Calculated properties

hafnon (HfSiO4), Hf-site La adjacent to an O monovacancy (La_Hf–V_O) by HSE06 → binding energy (positive if they attract) (Fermi level at the valence band's top) 0.64 eV, binding energy (positive if they attract) (Fermi level at mid-gap) 0.79 eV, binding energy (positive if they attract) (between neutral defects) 3.59 eV
silver zinc aluminum sulfide AgZn2AlS4 (space group I-42m), Al-site Si (Si_Al), growth conditions giving the lowest defect formation energy by r2SCAN with HSE06 band edges → formation energy with Fermi level at valence band top (charge +1) -1.13 eV, formation energy with Fermi level at valence band top (charge -1) 4.86 eV
(01-12)-oriented Bi3Mn2Sb3O14 surface (space group R-3m), terminated by half a layer of Bi2Sb2, with O beneath, from the bulk band edges by r2SCAN+U → electron affinity 2.27 eV
indium tungsten oxide In6WO12 (space group R-3), V_O migration, ion charge: -2, path: the easiest by r2SCAN on a learned potential's paths → migration barrier 0.98 eV
chalcopyrite In0.5Ga0.5P, Ga self-interstitial (Ga_i), growth conditions giving the lowest defect formation energy by r2SCAN with HSE06 band edges (remark: further charges may be stable) → formation energy with Fermi level at valence band top (charge +3) 1.32 eV, formation energy with Fermi level at valence band top (charge +2) 1.54 eV, formation energy with Fermi level at valence band top (charge +1) 2.09 eV, formation energy with Fermi level at valence band top (charge 0) 4.04 eV
thenardite-type Ag2SO4 by r2SCAN → nearest neighbours (S–O) 1.49 Å, nearest neighbours (Ag–O) 2.36 Å
MgScGaO4 (space group Imma), Zn on Sc's site, in the growth that favours it most by r2SCAN with HSE06 band edges (remark: further charges may be stable) → formation energy with Fermi level in mid gap 0.31 eV
Sr3TeS2 (space group Immm), interstitial H, in the growth that favours it most by r2SCAN+rVV10 with HSE06 band edges → formation energy with Fermi level in mid gap 1.78 eV
(201)-oriented Zr4PSe5 surface (space group C2/m), Se-terminated, with Zr and Zr beneath and, on the other side, Se-terminated, with Se, Zr and Zr beneath by r2SCAN → mean surface energy 0.57 J/m², mean tensile surface stress averaged over directions -0.1 N/m
terbium nickel boride TbNi2B2 (space group C2/c), (101)-oriented surface, NiB-terminated, with Tb beneath by r2SCAN → work function 3.84 eV
ordered W0.25Mo0.75S2 (space group P-6m2), Mo monovacancy (V_Mo), 2h site at (1/3, 2/3, 0.25) by r2SCAN+rVV10 with HSE06 band edges → unpaired electrons (charge 0) 0.00, unpaired electrons (charge -1) 1, unpaired electrons (charge -2) 0.00
AgCuCdGeSe4 (space group I-4), Cd on Ag's site, in the growth that favours it most by r2SCAN+rVV10 with HSE06 band edges → formation energy with Fermi level at valence band top (charge +1) -0.33 eV, formation energy with Fermi level at valence band top (charge 0) 0.48 eV